{"compound": "ordered WSe1.75Te0.25", "space_group": "P3m1", "system": "neutral vacancy on the Se sublattice (VSe) (site 5 of 7), 36-atom cell", "method": "rev-vdW-DF2", "calculated largest spacing between adjacent energy levels near the Fermi level [eV]": 0.531, "calculated energy gap between occupied and unoccupied states [eV]": 0.531}
{"compound": "ordered Si2.25Ge0.75N4", "space_group": "P1", "system": "O on the N site (ON) (site 3 of 16), 1 in 16", "method": "LDA", "calculated largest spacing between adjacent energy levels near the Fermi level [eV]": 3.165, "calculated energy gap between occupied and unoccupied states [eV]": 0.000}